Calculated properties

F on O's site in amorphous In-Ga oxide (In:Ga = 2:1) by DD-PBE0 (remark: a learned potential made the glass; not checked against measurements; the sites that gave a value needn't be typical; some of the neutral vacancies are shallow in r2SCAN, and may ionise in a larger cell) → standard deviation over sites of the Fermi level, counted upwards from the conduction band minimum, at which the ion takes two electrons and parts into a neutral O vacancy and a distant ion (charge +1) 0.15 eV